First-principles data

Within r²SCAN+rVV10, GeSb2Te4 (space group R3m) is found to have a Te 5s orbital occupancy per atom of 1.9, a normalized first moment of the occupied Te 5s projected density of states about the VBM of -11.57 eV, a Te 5p orbital occupancy per atom of 4.2 and a normalized first moment of the occupied Te 5p projected density of states about the VBM of -3.12 eV.